| Formula | Space group | System | Functional | Remark | Result |
|---|---|---|---|---|---|
| WC-type molybdenum mononitride | - | - | PET-OMat-S (machine-learned potential) | doubtful: it includes the strain energy of another functional's geometry | energy per atom referenced to the NiAs-type structure 81.46 meV atom⁻¹ |
| ordered Ta0.25Nb0.75N | Pm, no. 6 | - | DFT-LDA | - | calculated Eg 0.00 eV |
| HgAg2SiTe4 | I-42m, no. 121 | - | PET-OMAD-S (machine-learned potential) | - | volume per atom 30.8 Å³ per atom |
| ordered In0.5Sc0.5N | C2/m, no. 12 | - | revPBE | - | formation energy -0.61 eV per atom |
| CoAgNi | P3m1 | - | vdW-DF-cx | doubtful | formation energy 0.30 eV per atom |
| Co-Al-Fe compound Co4Al3Fe | Im-3m, no. 229 | - | r²SCAN | - | DOS near EF (about ±0.2 eV) 0.355 states/eV per atom; spin polarization near the Fermi level 78.65 %; maximum site-projected spin moment 2.854 Bohr magnetons |
| ZrSi7C8 | Pm, no. 6 | - | PET-OMAD-S+D3(BJ) (machine-learned potential) | - | volume per atom 10.8 Å³ per atom |
| SnGeSi | Cm, no. 8 | +1.6% biaxial strain in (001), no Poisson relaxation | GGA-PBE | - | energy relative to the unstrained structure 5.203 meV atom⁻¹; ⟨σ∥⟩ (tension positive) 2.016 GPa |